Simulation summary

crystal & symmetry & method & enthalpy of formation [eV/atom] \\
\hline
CsSiBS$_4$ & I-4 & DFT-r2SCAN & -0.96 \\
Pb$_4$SeBr$_6$ & Imm2 & DFT-r2SCAN & -0.97 \\
sodium nickel palladium fluoride Na$_2$NiPdF$_6$ & Pc & r2SCAN+U & -2.32 \\
rubidium potassium telluride Rb$_5$K$_2$Te$_3$ & Cmcm & r2SCAN+rVV10 & -1.05 \\